Formula, Space group, Method, Result
GaCu4P10, "R3m, No. 160", r²SCAN, mean Bader charge (Cu) 0.22 e; mean Bader charge (Ga) 0.57 e; mean Bader charge (P) -0.15 e
Rb3CeP2O8, "P-3m1, No. 164", r2SCAN+U, mean Bader charge (Rb) 0.88 e; mean Bader charge (Ce) 2.25 e; mean Bader charge (P) 3.85 e; mean Bader charge (O) -1.57 e
K2Ni(C4O2S2)2·2H2O, "P21/c, No. 14", r2SCAN+rVV10, mean Bader charge (K) 0.89 e; mean Bader charge (Ni) 0.58 e; mean Bader charge (H) 0.59 e; mean Bader charge (C) 0.35 e; mean Bader charge (O) -1.23 e; mean Bader charge (S) -0.03 e
CaAg4In, F-43m, r²SCAN, mean Bader charge (Ca) 1.40 e; mean Bader charge (Ag) -0.33 e; mean Bader charge (In) -0.07 e
Ba5VN5, C2/m, r2SCAN+rVV10, mean Bader charge (Ba) 1.27 e; mean Bader charge (V) 1.85 e; mean Bader charge (N) -1.64 e
BaSbO3, R-3, r²SCAN, mean Bader charge (Ba) 1.60 e; mean Bader charge (Sb) 2.50 e; mean Bader charge (O) -1.37 e
Cu3S2F2, P21/c, r²SCAN, mean Bader charge (Cu) 0.89 e; mean Bader charge (S) -0.59 e; mean Bader charge (F) -0.74 e
SnAu5Sc6, "Immm, No. 71", r²SCAN, mean Bader charge (Sc) 1.62 e; mean Bader charge (Au) -1.71 e; mean Bader charge (Sn) -1.18 e
TiLi2NaF8, "P2/m, No. 10", r²SCAN, mean Bader charge (Na) 0.92 e; mean Bader charge (Li) 0.92 e; mean Bader charge (Ti) 2.56 e; mean Bader charge (F) -0.67 e
PuCuRbTe3, "Cmcm, No. 63", r2SCAN+rVV10, mean Bader charge (Rb) 0.80 e; mean Bader charge (Cu) 0.19 e; mean Bader charge (Pu) 1.60 e; mean Bader charge (Te) -0.86 e
PtZnCl6, "C2, No. 5", r2SCAN+rVV10, mean Bader charge (Zn) 1.21 e; mean Bader charge (Pt) 1.08 e; mean Bader charge (Cl) -0.38 e
Ag6Zn3Al, P21/m, r²SCAN, mean Bader charge (Ag) -0.33 e; mean Bader charge (Zn) 0.29 e; mean Bader charge (Al) 1.15 e
AmCePo6, "Amm2, No. 38", r2SCAN+rVV10, mean Bader charge (Ce) 1.56 e; mean Bader charge (Am) 1.34 e; mean Bader charge (Po) -0.48 e
RhCoSr3O6, "C2/c, No. 15", r2SCAN+U, mean Bader charge (Sr) 1.59 e; mean Bader charge (Co) 1.32 e; mean Bader charge (Rh) 1.49 e; mean Bader charge (O) -1.26 e
Pd2Y, "P6/mmm, No. 191", r²SCAN, mean Bader charge (Y) 1.80 e; mean Bader charge (Pd) -0.90 e
TiCu2S4, "Imma, No. 74", r²SCAN, mean Bader charge (Cu) 0.69 e; mean Bader charge (Ti) 1.85 e; mean Bader charge (S) -0.81 e